Relaxed structures from a DFT study of N on C's site at the Si core of the basal 90° Shockley partial in SiC (P63mc)

They can include metastable forms and reference structures, such as a clean host or a free molecule. Learned potentials proposed many of the starting structures, and made any amorphous part.

The defect in the dipole's cell (C447NSi448, charge +1), relaxed in r2SCAN:
896
Lattice="19.5304 -20.1947 -1.4829 17.7455 20.1947 1.5496 0 0 12.3107" pbc="T T T"
C 7.011 -2.979 -0.084
Si 5.334 -2.253 -0.105
C 19.104 -17.971 -0.037
Si 20.903 -17.345 -0.037
C 20.985 -15.452 -0.012
C 15.689 -15.426 -0.016
Si 17.463 -14.802 -0.01
Si 22.777 -14.827 -0.005
C 17.5 -12.909 0.012
C 22.817 -12.921 0.022
Si 15.736 -12.277 0.014
Si 21.042 -12.287 0.02
Si 26.39 -12.313 0.045
C 10.427 -10.416 0.024
C 15.736 -10.398 0.033
C 21.054 -10.391 0.04
Si 13.963 -9.78 0.033
Si 19.273 -9.761 0.041
Si 24.621 -9.747 0.049
C 8.647 -7.952 0.005
Si 10.421 -7.357 0.038
C 31.813 -5.317 0.027
Si 6.936 -4.852 -0.033
Si 28.178 -4.573 0.036
C 33.737 -2.813 -0.009
C 28.169 -2.602 0.001
Si 31.968 -2.149 -0.024
C 26.404 -10.395 0.052
C 13.941 -7.901 0.052
C 19.251 -7.864 0.061
C 24.617 -7.83 0.065
C 29.974 -7.824 0.052
Si 15.696 -7.26 0.061
Si 21.022 -7.231 0.067
Si 26.399 -7.176 0.066
C 10.412 -5.508 0.062
C 15.644 -5.375 0.086
C 20.968 -5.339 0.088
C 26.384 -5.255 0.081
Si 12.139 -4.819 0.085
Si 17.392 -4.728 0.092
Si 22.736 -4.693 0.096
C 12.084 -2.934 0.134
C 17.277 -2.834 0.116
C 22.619 -2.799 0.126
Si 15.481 -2.22 0.126
Si 20.792 -2.187 0.12
Si 26.223 -2.074 0.132
C 20.574 -0.303 0.14
Si 18.769 0.322 0.13
Si 10.321 -2.408 0.157
C 15.254 -0.332 0.154
Si 13.427 0.278 0.199
Si 24.045 0.37 0.196
C 25.839 -0.22 0.301
C 9.898 -0.573 0.453
C 8.31 -0.558 1.1
C 29.62 -0.196 1.302
C 4.437 -2.876 1.446
Si 7.891 -2.391 1.441
Si 2.715 -2.213 1.449
C 2.932 -0.318 1.409
Si 4.761 0.293 1.363
Si 31.411 0.386 1.423
C 4.94 2.184 1.428
Si 6.779 2.768 1.437
Si 18.245 -17.333 1.504
C 23.659 -15.471 1.53
C 18.329 -15.442 1.525
Si 14.833 -14.778 1.527
Si 20.111 -14.813 1.53
C 14.857 -12.895 1.549
Si 7.768 -7.35 1.538
C 7.779 -5.494 1.521
C 31 -2.76 1.529
Si 34.671 -2.184 1.523
Si 29.208 -2.05 1.499
C 34.88 -0.293 1.487
Si 36.684 0.334 1.498
C 31.586 2.273 1.497
Si 33.36 2.881 1.51
Si 28.165 3.02 1.525
C 6.822 4.678 1.493
C 28.177 4.868 1.54
Si 29.948 5.45 1.538
Si 10.429 10.442 1.543
C 15.799 12.309 1.531
C 21.097 12.284 1.534
Si 17.585 12.936 1.526
Si 22.872 12.888 1.535
Si 12.239 12.979 1.525
C 17.644 14.824 1.504
C 22.908 14.764 1.51
Si 14.099 15.486 1.501
Si 19.437 15.454 1.499
C 19.555 17.349 1.468
Si 17.812 17.997 1.468
C 20.153 -12.914 1.554
C 25.491 -12.944 1.576
Si 13.091 -12.273 1.551
Si 18.383 -12.284 1.555
Si 23.713 -12.295 1.566
C 13.087 -10.407 1.568
C 18.389 -10.395 1.575
C 23.728 -10.389 1.583
Si 11.313 -9.807 1.566
Si 16.614 -9.766 1.576
Si 21.943 -9.755 1.583
Si 27.293 -9.745 1.595
C 11.301 -7.945 1.577
C 16.588 -7.876 1.597
C 21.929 -7.851 1.602
C 27.299 -7.818 1.602
Si 13.054 -7.299 1.593
Si 18.352 -7.244 1.603
Si 23.706 -7.209 1.607
Si 29.078 -7.167 1.588
C 13.019 -5.424 1.62
C 18.295 -5.355 1.626
C 23.665 -5.31 1.628
C 29.093 -5.236 1.577
Si 9.543 -4.917 1.602
Si 14.752 -4.753 1.63
Si 20.053 -4.714 1.632
Si 30.923 -4.659 1.562
Si 25.444 -4.644 1.631
C 10.511 2.086 1.648
C 21.247 2.23 1.647
C 26.429 2.389 1.639
Si 12.303 2.768 1.647
Si 17.7 2.836 1.641
Si 22.986 2.876 1.646
C 12.237 4.675 1.604
C 17.613 4.727 1.612
C 22.919 4.761 1.611
Si 8.627 5.288 1.561
Si 14.019 5.33 1.603
Si 19.379 5.364 1.608
Si 24.663 5.431 1.596
C 8.64 7.222 1.555
C 13.992 7.242 1.581
C 19.338 7.259 1.584
C 24.64 7.301 1.578
C 29.953 7.319 1.558
Si 12.204 7.865 1.569
Si 17.561 7.878 1.577
Si 22.868 7.894 1.58
Si 28.179 7.921 1.562
C 12.209 9.779 1.552
C 17.547 9.771 1.559
C 22.851 9.767 1.564
Si 15.78 10.412 1.55
Si 21.086 10.398 1.556
Si 26.396 10.38 1.566
C 9.558 -3.087 1.667
C 14.652 -2.859 1.663
C 19.933 -2.821 1.656
C 25.35 -2.745 1.669
Si 12.868 -2.261 1.682
Si 18.125 -2.202 1.657
Si 23.485 -2.156 1.669
C 17.919 -0.315 1.671
C 23.217 -0.278 1.721
Si 16.106 0.308 1.684
Si 21.417 0.338 1.683
C 15.936 2.205 1.651
C 12.577 -0.376 1.765
Si 10.705 0.185 1.893
Si 26.621 0.544 1.883
Si 7.493 0.207 2.747
Si 28.831 0.548 2.806
C 5.621 -0.359 2.874
C 19.104 -17.971 3.041
Si 20.903 -17.345 3.041
Si 6.936 -4.852 3.045
C 7.011 -2.979 2.993
Si 5.334 -2.253 2.973
C 32.237 -0.264 2.976
Si 2.074 0.322 2.957
Si 34.036 0.349 3.02
C 7.687 2.106 2.967
C 2.243 2.212 2.98
C 34.206 2.238 3.046
C 29.007 2.394 3.042
Si 4.057 2.826 2.975
Si 30.766 2.943 3.043
Si 5.931 5.333 3.033
C 14.977 14.837 3.046
C 20.288 14.807 3.044
Si 22.072 15.423 3.04
Si 16.78 15.467 3.038
C 16.896 17.362 3.013
C 20.985 -15.452 3.065
C 15.689 -15.426 3.062
Si 17.463 -14.802 3.068
Si 22.777 -14.827 3.073
C 17.5 -12.909 3.09
C 22.817 -12.921 3.099
Si 15.736 -12.277 3.091
Si 21.042 -12.287 3.098
Si 26.389 -12.313 3.123
C 10.427 -10.416 3.101
C 15.736 -10.398 3.111
C 21.054 -10.391 3.117
C 26.403 -10.395 3.129
Si 13.963 -9.78 3.111
Si 19.273 -9.761 3.118
Si 24.62 -9.747 3.127
C 8.647 -7.952 3.083
C 13.941 -7.901 3.129
C 19.251 -7.864 3.138
C 24.617 -7.83 3.143
C 29.977 -7.825 3.13
Si 10.421 -7.357 3.115
Si 15.696 -7.26 3.139
Si 21.022 -7.231 3.144
Si 26.398 -7.175 3.144
C 10.412 -5.508 3.14
C 31.815 -5.32 3.106
Si 28.178 -4.573 3.113
C 33.736 -2.813 3.069
C 28.169 -2.602 3.078
Si 31.967 -2.149 3.054
Si 9.545 2.692 3.139
C 9.53 4.628 3.118
C 25.543 4.832 3.136
C 30.811 4.815 3.071
Si 11.32 5.296 3.132
Si 16.71 5.351 3.144
Si 22.03 5.381 3.146
Si 27.3 5.466 3.09
C 11.314 7.223 3.111
C 16.671 7.253 3.121
C 21.992 7.268 3.123
C 27.293 7.326 3.1
Si 9.53 7.866 3.095
Si 14.889 7.868 3.11
Si 20.22 7.883 3.118
Si 25.519 7.912 3.113
C 9.546 9.79 3.086
C 14.879 9.771 3.112
C 20.199 9.768 3.103
C 25.509 9.773 3.106
Si 13.102 10.422 3.082
Si 18.435 10.408 3.09
Si 23.737 10.387 3.099
C 13.126 12.328 3.068
C 18.454 12.299 3.071
C 23.738 12.259 3.079
Si 14.915 12.947 3.062
Si 20.236 12.921 3.068
C 15.644 -5.375 3.164
C 20.968 -5.339 3.166
C 26.384 -5.255 3.158
Si 12.139 -4.819 3.163
Si 17.392 -4.728 3.169
Si 22.736 -4.693 3.173
C 12.084 -2.933 3.211
C 17.277 -2.835 3.194
C 22.619 -2.799 3.204
Si 10.321 -2.408 3.235
Si 15.481 -2.22 3.204
Si 20.791 -2.187 3.198
Si 26.223 -2.074 3.21
C 15.254 -0.332 3.232
C 20.574 -0.302 3.218
Si 18.768 0.322 3.208
C 13.245 2.173 3.2
C 18.603 2.218 3.185
C 23.865 2.261 3.191
Si 15.018 2.817 3.185
Si 20.356 2.851 3.181
Si 25.568 2.97 3.175
C 14.934 4.716 3.151
C 20.273 4.739 3.152
Si 13.427 0.278 3.277
Si 24.045 0.37 3.274
C 25.84 -0.22 3.379
C 9.898 -0.573 3.531
C 8.31 -0.558 4.178
C 29.62 -0.196 4.38
Si 4.761 0.293 4.441
C 4.437 -2.876 4.524
Si 7.891 -2.391 4.519
Si 2.714 -2.213 4.526
C 2.932 -0.319 4.487
Si 31.411 0.386 4.501
C 4.94 2.184 4.505
Si 6.779 2.768 4.515
C 19.554 17.348 4.545
Si 17.812 17.997 4.545
C 18.008 19.891 4.519
Si 18.245 -17.333 4.582
C 23.659 -15.471 4.607
C 18.329 -15.442 4.603
Si 14.833 -14.778 4.604
Si 20.111 -14.813 4.608
C 14.857 -12.895 4.626
C 20.152 -12.914 4.632
Si 13.091 -12.273 4.628
Si 18.383 -12.284 4.633
Si 23.713 -12.295 4.644
C 13.087 -10.407 4.645
Si 11.313 -9.807 4.643
Si 7.768 -7.35 4.615
C 7.779 -5.494 4.598
Si 30.922 -4.658 4.64
C 31 -2.76 4.606
Si 34.67 -2.184 4.601
Si 29.208 -2.05 4.577
C 34.88 -0.293 4.564
Si 36.685 0.334 4.576
C 31.586 2.273 4.574
Si 33.36 2.881 4.587
Si 28.165 3.02 4.603
C 6.822 4.677 4.571
C 28.177 4.868 4.618
Si 8.627 5.287 4.638
Si 29.948 5.45 4.616
C 8.639 7.221 4.632
C 29.953 7.319 4.636
Si 12.198 7.86 4.648
Si 28.179 7.921 4.64
C 12.227 9.776 4.635
C 17.533 9.769 4.648
C 22.853 9.767 4.64
Si 10.428 10.444 4.625
Si 15.787 10.417 4.609
Si 21.089 10.399 4.634
Si 26.397 10.38 4.643
C 15.793 12.297 4.617
C 21.098 12.284 4.611
Si 17.59 12.934 4.606
Si 22.873 12.888 4.612
Si 12.241 12.977 4.601
C 17.642 14.821 4.582
C 22.908 14.764 4.588
Si 14.098 15.488 4.578
Si 19.437 15.453 4.577
C 25.491 -12.944 4.654
C 18.389 -10.395 4.653
C 23.728 -10.389 4.661
Si 16.614 -9.766 4.654
Si 21.943 -9.755 4.661
Si 27.29 -9.744 4.672
C 11.302 -7.945 4.655
C 16.588 -7.876 4.674
C 21.929 -7.851 4.68
C 27.299 -7.817 4.679
Si 13.054 -7.299 4.67
Si 18.352 -7.244 4.681
Si 23.706 -7.209 4.685
Si 29.078 -7.166 4.667
C 13.019 -5.424 4.698
C 18.295 -5.355 4.704
C 23.665 -5.31 4.705
C 29.093 -5.236 4.654
Si 9.543 -4.917 4.68
Si 14.752 -4.753 4.708
Si 20.053 -4.714 4.71
Si 25.444 -4.644 4.709
C 9.558 -3.087 4.745
C 14.652 -2.859 4.74
C 19.933 -2.821 4.734
C 25.35 -2.745 4.746
Si 18.125 -2.202 4.734
Si 23.485 -2.156 4.747
C 17.919 -0.315 4.749
C 10.512 2.088 4.726
C 15.937 2.205 4.729
C 21.247 2.231 4.725
C 26.429 2.389 4.716
Si 12.304 2.768 4.725
Si 17.7 2.836 4.72
Si 22.986 2.876 4.724
C 12.239 4.678 4.682
C 17.612 4.732 4.691
C 22.919 4.761 4.689
Si 14.021 5.329 4.683
Si 19.38 5.364 4.686
Si 24.663 5.431 4.674
C 13.996 7.259 4.663
C 19.336 7.26 4.663
C 24.64 7.301 4.655
Si 17.561 7.875 4.651
Si 22.869 7.895 4.657
Si 12.868 -2.261 4.76
C 12.577 -0.376 4.843
C 23.217 -0.278 4.799
Si 16.106 0.308 4.761
Si 21.417 0.338 4.761
Si 10.706 0.185 4.97
Si 26.621 0.544 4.96
Si 7.493 0.207 5.824
Si 28.831 0.548 5.883
C 5.621 -0.359 5.951
Si 2.074 0.322 6.034
C 7.687 2.106 6.045
C 19.104 -17.971 6.118
Si 20.903 -17.345 6.118
C 20.985 -15.452 6.143
C 15.689 -15.426 6.139
Si 17.463 -14.802 6.145
Si 6.936 -4.852 6.122
C 7.011 -2.979 6.071
C 33.737 -2.813 6.146
Si 5.334 -2.253 6.051
Si 31.967 -2.148 6.131
C 32.237 -0.264 6.054
Si 34.036 0.349 6.098
C 2.243 2.212 6.058
C 34.206 2.238 6.124
C 29.007 2.394 6.12
Si 4.057 2.826 6.053
Si 30.766 2.943 6.121
C 30.811 4.815 6.149
Si 5.931 5.333 6.111
C 13.14 12.315 6.148
C 18.458 12.299 6.147
Si 20.239 12.922 6.145
Si 14.92 12.957 6.143
C 14.976 14.84 6.122
C 20.288 14.807 6.121
Si 22.072 15.424 6.118
Si 16.781 15.468 6.117
C 16.896 17.362 6.09
Si 22.777 -14.827 6.15
C 17.5 -12.909 6.167
C 22.817 -12.921 6.177
Si 15.736 -12.277 6.169
Si 21.042 -12.287 6.175
Si 26.389 -12.313 6.2
C 10.427 -10.416 6.179
C 15.736 -10.398 6.188
C 21.054 -10.391 6.195
C 26.403 -10.395 6.206
Si 13.963 -9.78 6.188
Si 19.273 -9.761 6.196
Si 24.62 -9.747 6.204
C 8.647 -7.952 6.161
C 13.941 -7.901 6.207
C 19.251 -7.864 6.216
C 24.617 -7.83 6.22
C 29.977 -7.824 6.205
Si 10.421 -7.357 6.193
Si 15.696 -7.26 6.216
Si 21.022 -7.231 6.222
Si 26.398 -7.175 6.222
C 10.412 -5.508 6.218
C 15.644 -5.375 6.242
C 20.968 -5.339 6.244
C 26.384 -5.255 6.236
C 31.815 -5.321 6.18
Si 12.139 -4.819 6.241
Si 17.392 -4.728 6.247
Si 28.178 -4.573 6.191
C 28.169 -2.602 6.156
Si 9.545 2.692 6.217
C 9.53 4.628 6.196
C 14.935 4.715 6.227
C 20.274 4.739 6.229
C 25.544 4.832 6.214
Si 11.318 5.295 6.211
Si 16.708 5.35 6.224
Si 22.031 5.381 6.223
Si 27.3 5.466 6.168
C 11.312 7.222 6.188
C 16.665 7.269 6.199
C 21.993 7.268 6.2
C 27.293 7.326 6.177
Si 14.886 7.842 6.194
Si 9.528 7.865 6.172
Si 20.221 7.883 6.197
Si 25.519 7.912 6.19
C 9.542 9.79 6.16
N 14.884 9.773 6.173
C 20.203 9.768 6.176
C 25.509 9.773 6.183
Si 13.084 10.427 6.165
Si 18.444 10.408 6.17
Si 23.738 10.387 6.176
C 23.738 12.26 6.156
Si 22.736 -4.693 6.251
C 12.084 -2.933 6.289
C 17.277 -2.835 6.272
C 22.619 -2.799 6.281
Si 10.321 -2.408 6.312
Si 15.481 -2.22 6.281
Si 20.792 -2.187 6.276
Si 26.223 -2.074 6.288
C 15.254 -0.332 6.309
C 20.574 -0.303 6.295
Si 18.769 0.322 6.286
C 13.245 2.173 6.277
C 18.603 2.217 6.262
C 23.865 2.261 6.269
Si 15.019 2.814 6.263
Si 20.356 2.85 6.259
Si 25.569 2.97 6.253
Si 13.427 0.277 6.355
Si 24.045 0.37 6.351
C 25.84 -0.22 6.456
C 9.898 -0.573 6.608
C 8.31 -0.558 7.255
C 29.62 -0.196 7.458
Si 4.761 0.293 7.518
C 4.437 -2.876 7.602
Si 7.891 -2.391 7.597
Si 2.714 -2.213 7.604
C 2.932 -0.318 7.564
C 34.88 -0.293 7.642
Si 31.411 0.386 7.579
C 4.94 2.184 7.583
Si 6.779 2.768 7.593
C 6.822 4.678 7.649
C 19.554 17.348 7.623
Si 17.812 17.997 7.624
C 18.008 19.891 7.596
Si 18.246 -17.333 7.66
C 23.659 -15.471 7.685
C 18.329 -15.442 7.681
Si 14.833 -14.778 7.682
Si 20.111 -14.813 7.686
C 14.856 -12.895 7.704
C 20.153 -12.914 7.709
C 25.491 -12.944 7.732
Si 13.091 -12.273 7.706
Si 18.383 -12.284 7.71
Si 23.713 -12.295 7.722
C 13.087 -10.407 7.723
C 18.389 -10.395 7.73
C 23.728 -10.389 7.738
Si 11.313 -9.807 7.721
Si 16.614 -9.766 7.731
Si 21.943 -9.755 7.738
Si 27.293 -9.745 7.748
C 11.301 -7.945 7.732
Si 7.768 -7.35 7.693
Si 13.054 -7.299 7.748
Si 29.078 -7.167 7.746
C 7.779 -5.494 7.676
C 29.093 -5.236 7.731
Si 30.923 -4.659 7.718
C 31 -2.761 7.683
Si 34.671 -2.184 7.679
Si 29.208 -2.05 7.654
Si 36.684 0.334 7.653
C 31.586 2.273 7.652
Si 33.36 2.881 7.665
Si 28.165 3.02 7.68
C 28.177 4.868 7.696
Si 8.627 5.287 7.716
Si 29.948 5.45 7.693
C 8.639 7.221 7.71
C 13.996 7.257 7.729
C 19.336 7.26 7.738
C 24.64 7.301 7.733
C 29.953 7.319 7.714
Si 12.199 7.861 7.724
Si 17.562 7.875 7.74
Si 22.869 7.894 7.735
Si 28.179 7.921 7.718
C 12.227 9.777 7.699
C 17.534 9.769 7.7
C 22.853 9.767 7.717
Si 10.429 10.443 7.695
Si 15.787 10.416 7.725
Si 21.089 10.399 7.711
Si 26.397 10.38 7.721
C 15.793 12.296 7.675
C 21.098 12.284 7.689
Si 17.589 12.933 7.68
Si 22.873 12.888 7.69
Si 12.24 12.977 7.689
C 17.642 14.821 7.659
C 22.908 14.764 7.666
Si 14.098 15.488 7.658
Si 19.437 15.453 7.655
C 16.588 -7.876 7.752
C 21.929 -7.851 7.757
C 27.299 -7.818 7.756
Si 18.352 -7.244 7.758
Si 23.706 -7.209 7.762
C 13.019 -5.424 7.776
C 18.295 -5.355 7.781
C 23.665 -5.31 7.783
Si 9.543 -4.917 7.758
Si 14.752 -4.753 7.785
Si 20.053 -4.714 7.787
Si 25.444 -4.644 7.786
C 9.558 -3.087 7.822
C 14.652 -2.859 7.818
C 19.933 -2.821 7.812
C 25.35 -2.745 7.824
Si 12.868 -2.261 7.838
Si 18.125 -2.202 7.812
Si 23.485 -2.156 7.825
C 17.919 -0.315 7.826
Si 16.106 0.308 7.839
Si 21.417 0.338 7.838
C 10.512 2.088 7.804
C 15.937 2.205 7.806
C 21.247 2.231 7.802
C 26.429 2.39 7.794
Si 12.304 2.768 7.804
Si 17.7 2.836 7.796
Si 22.986 2.876 7.801
C 12.239 4.678 7.76
C 17.612 4.731 7.766
C 22.919 4.761 7.766
Si 14.021 5.328 7.759
Si 19.38 5.364 7.763
Si 24.663 5.431 7.752
C 12.578 -0.376 7.92
C 23.217 -0.278 7.877
Si 10.706 0.185 8.048
Si 26.621 0.544 8.038
Si 7.493 0.207 8.902
C 5.621 -0.359 9.029
Si 28.831 0.548 8.961
C 7.012 -2.979 9.148
Si 5.334 -2.253 9.128
C 32.237 -0.265 9.131
Si 2.074 0.322 9.112
C 7.687 2.106 9.122
C 2.243 2.213 9.135
Si 4.057 2.827 9.13
C 19.104 -17.971 9.196
Si 20.903 -17.345 9.196
C 20.985 -15.452 9.221
C 15.689 -15.426 9.217
Si 17.463 -14.802 9.223
Si 22.777 -14.827 9.228
C 17.5 -12.909 9.245
Si 15.736 -12.277 9.246
C 8.647 -7.952 9.238
Si 6.936 -4.852 9.2
C 33.737 -2.814 9.223
C 28.169 -2.602 9.233
Si 31.968 -2.149 9.208
Si 34.036 0.349 9.176
C 34.206 2.238 9.202
C 29.007 2.394 9.197
Si 30.766 2.943 9.199
C 30.811 4.815 9.227
Si 5.931 5.333 9.189
Si 27.3 5.466 9.246
Si 9.531 7.866 9.249
C 9.546 9.79 9.235
C 14.879 9.771 9.231
C 20.199 9.768 9.25
Si 13.102 10.422 9.247
Si 18.435 10.407 9.25
C 13.126 12.328 9.226
C 18.454 12.299 9.223
C 23.738 12.259 9.234
Si 14.915 12.947 9.224
Si 20.236 12.921 9.223
C 14.977 14.837 9.197
C 20.288 14.807 9.199
Si 22.072 15.423 9.196
Si 16.78 15.467 9.195
C 16.896 17.362 9.168
C 22.817 -12.921 9.255
Si 21.042 -12.287 9.253
Si 26.39 -12.313 9.278
C 10.427 -10.416 9.257
C 15.736 -10.398 9.266
C 21.054 -10.391 9.273
C 26.404 -10.395 9.283
Si 13.963 -9.78 9.266
Si 19.273 -9.761 9.274
Si 24.621 -9.747 9.281
C 13.941 -7.901 9.285
C 19.251 -7.864 9.294
C 24.617 -7.83 9.298
C 29.974 -7.824 9.285
Si 10.421 -7.357 9.271
Si 15.696 -7.26 9.294
Si 21.022 -7.231 9.3
Si 26.399 -7.176 9.299
C 10.412 -5.508 9.295
C 15.644 -5.375 9.319
C 20.968 -5.339 9.322
C 26.384 -5.256 9.313
C 31.813 -5.317 9.259
Si 12.139 -4.819 9.318
Si 17.392 -4.728 9.325
Si 22.736 -4.693 9.329
Si 28.178 -4.573 9.269
C 17.277 -2.835 9.349
C 18.603 2.217 9.339
C 23.865 2.261 9.347
Si 9.545 2.692 9.294
Si 15.018 2.817 9.34
Si 20.356 2.85 9.336
Si 25.568 2.97 9.331
C 9.53 4.629 9.273
C 14.934 4.715 9.304
C 20.273 4.739 9.307
C 25.543 4.832 9.291
Si 11.32 5.296 9.29
Si 16.71 5.351 9.303
Si 22.03 5.381 9.301
C 11.314 7.223 9.265
C 16.671 7.253 9.277
C 21.993 7.268 9.277
C 27.293 7.326 9.255
Si 14.889 7.868 9.275
Si 20.22 7.883 9.275
Si 25.519 7.912 9.268
C 25.509 9.773 9.261
Si 23.737 10.387 9.254
C 12.084 -2.934 9.366
C 22.619 -2.799 9.359
Si 10.321 -2.408 9.39
Si 15.481 -2.22 9.359
Si 20.792 -2.187 9.353
Si 26.223 -2.074 9.365
C 15.254 -0.332 9.387
C 20.574 -0.303 9.373
Si 13.427 0.278 9.432
Si 18.769 0.322 9.363
Si 24.045 0.37 9.429
C 13.245 2.173 9.355
C 25.84 -0.22 9.534
C 9.898 -0.573 9.686
C 8.31 -0.558 10.333
C 29.62 -0.195 10.535
C 2.932 -0.318 10.642
Si 4.761 0.293 10.596
Si 18.245 -17.333 10.737
C 4.437 -2.875 10.679
Si 7.891 -2.391 10.674
Si 2.715 -2.212 10.682
Si 29.208 -2.05 10.732
C 34.88 -0.293 10.72
Si 36.684 0.333 10.731
Si 31.411 0.386 10.657
C 4.94 2.184 10.661
C 31.586 2.273 10.73
Si 6.779 2.768 10.67
Si 33.36 2.881 10.743
C 6.823 4.678 10.726
C 17.644 14.824 10.737
C 22.908 14.764 10.743
Si 14.099 15.486 10.735
Si 19.437 15.454 10.733
C 19.555 17.349 10.701
Si 17.812 17.997 10.701
C 18.008 19.891 10.674
C 23.659 -15.471 10.763
C 18.329 -15.442 10.758
Si 14.833 -14.778 10.76
Si 20.111 -14.813 10.763
C 14.856 -12.895 10.782
C 20.152 -12.914 10.787
C 25.492 -12.944 10.809
Si 13.091 -12.273 10.784
Si 18.383 -12.284 10.788
Si 23.714 -12.295 10.8
C 13.087 -10.407 10.801
C 18.389 -10.395 10.808
C 23.729 -10.389 10.816
Si 11.313 -9.807 10.799
Si 16.614 -9.766 10.809
Si 21.943 -9.755 10.816
Si 27.292 -9.745 10.827
C 11.302 -7.945 10.81
C 16.588 -7.876 10.83
C 21.929 -7.851 10.835
C 27.297 -7.817 10.834
Si 7.767 -7.35 10.771
Si 13.054 -7.299 10.826
Si 18.352 -7.244 10.836
Si 23.707 -7.209 10.84
Si 29.077 -7.167 10.822
C 7.779 -5.495 10.754
C 29.093 -5.235 10.809
Si 9.543 -4.918 10.835
Si 30.923 -4.657 10.795
C 31 -2.759 10.761
Si 34.67 -2.185 10.756
Si 28.165 3.02 10.758
C 12.237 4.675 10.837
C 17.613 4.727 10.845
C 22.919 4.761 10.844
C 28.177 4.868 10.774
Si 8.627 5.288 10.794
Si 14.019 5.33 10.838
Si 19.379 5.364 10.841
Si 24.663 5.431 10.829
Si 29.948 5.45 10.771
C 8.64 7.222 10.787
C 13.992 7.242 10.811
C 19.338 7.259 10.817
C 24.64 7.301 10.81
C 29.953 7.319 10.792
Si 12.204 7.865 10.804
Si 17.561 7.878 10.814
Si 22.868 7.894 10.812
Si 28.179 7.921 10.795
C 12.209 9.779 10.783
C 17.547 9.771 10.789
C 22.851 9.767 10.794
Si 10.429 10.442 10.777
Si 15.78 10.412 10.785
Si 21.086 10.398 10.788
Si 26.396 10.38 10.799
C 15.799 12.309 10.761
C 21.097 12.284 10.766
Si 17.585 12.936 10.76
Si 22.872 12.888 10.767
Si 12.239 12.979 10.764
C 13.019 -5.424 10.853
C 18.295 -5.355 10.859
C 23.665 -5.31 10.861
Si 14.752 -4.753 10.863
Si 20.053 -4.714 10.865
Si 25.444 -4.645 10.864
C 9.558 -3.087 10.9
C 14.652 -2.859 10.896
C 19.933 -2.821 10.889
C 25.35 -2.746 10.902
Si 12.868 -2.261 10.915
Si 18.125 -2.202 10.89
Si 23.485 -2.156 10.902
C 17.919 -0.315 10.904
Si 16.106 0.308 10.916
Si 21.417 0.338 10.916
C 10.511 2.086 10.881
C 15.937 2.204 10.884
C 21.247 2.23 10.88
C 26.429 2.39 10.872
Si 12.303 2.768 10.881
Si 17.7 2.836 10.874
Si 22.986 2.876 10.879
C 12.577 -0.376 10.998
C 23.217 -0.278 10.954
Si 10.705 0.185 11.126
Si 26.621 0.544 11.116
Si 7.493 0.207 11.98
Si 28.831 0.548 12.039
C 5.621 -0.359 12.107
C 32.237 -0.264 12.209
Si 2.074 0.322 12.19
C 7.687 2.106 12.2
C 2.243 2.213 12.213
Si 4.057 2.827 12.208
C 16.896 17.362 12.246
Si 34.036 0.349 12.253
C 34.206 2.238 12.279
C 29.007 2.394 12.275
Si 30.766 2.943 12.277
C 30.811 4.815 12.304
Si 5.931 5.333 12.266
Si 27.299 5.466 12.324
C 11.313 7.223 12.344
C 27.293 7.326 12.333
Si 9.531 7.867 12.327
Si 14.886 7.871 12.348
Si 25.518 7.912 12.346
C 9.541 9.79 12.316
C 14.881 9.773 12.327
C 20.204 9.768 12.331
C 25.508 9.773 12.339
Si 13.104 10.42 12.32
Si 18.439 10.406 12.325
Si 23.735 10.386 12.331
C 13.127 12.329 12.303
C 18.455 12.3 12.302
C 23.737 12.259 12.312
Si 14.918 12.948 12.298
Si 20.235 12.921 12.301
C 14.977 14.84 12.277
C 20.289 14.807 12.277
Si 22.072 15.423 12.273
Si 16.779 15.468 12.272
C 13.245 2.172 12.433
C 18.603 2.216 12.417
C 23.864 2.261 12.424
Si 9.545 2.692 12.372
Si 15.018 2.817 12.418
Si 20.356 2.85 12.414
Si 25.568 2.97 12.409
C 9.529 4.628 12.351
C 14.935 4.712 12.383
C 20.274 4.738 12.385
C 25.543 4.832 12.369
Si 11.319 5.296 12.366
Si 16.709 5.352 12.379
Si 22.03 5.381 12.379
C 16.67 7.253 12.354
C 21.993 7.268 12.355
Si 20.221 7.883 12.352
C 18.008 19.891 13.752
